First-principles data

| Formula | System | Theory | Shortest bond length from Fe to the ligand's carboxyl O [Å] | Longest bond length from Fe to the ligand's carboxyl O [Å] | Bond length from Fe to hydroxide [Å] | Shortest bond length from Fe to water [Å] | Longest bond length from Fe to water [Å] |
|---|---|---|---|---|---|---|---|
| [Fe(C3H2O4)(OH)(H2O)3] species in an aqueous medium | octahedral, sextet, ligand bound by 2 carboxyl O; ligand, in any protonation state: malonate | B3LYP-D4/C-PCM with no outer waters | 1.964 | 1.991 | 1.866 | 2.151 | 2.208 |